Computed values

Task: estimate the PBEsol result for CsMgSb (space group P4/nmm, no. 129) (remark: doubtful).
Answer: static dielectric constant 12.6

Q: What does HISS give for GaGe<sub>2</sub>Sb (space group I-42d, no. 122) (remark: doubtful)?
A: The calculated band gap is 0.75 eV.